Computed values

| Formula | Space group | Functional | Result |
|---|---|---|---|
| RaCu | P63/mmc | r²SCAN | ΔHf 0.0 eV per atom |
| Tl2Mg3Te4 | P-3m1 | r2SCAN+rVV10 | theoretical density 5.45 g/cc; energy relative to competing phases 49 meV per atom; E_coh 2.99 eV per atom |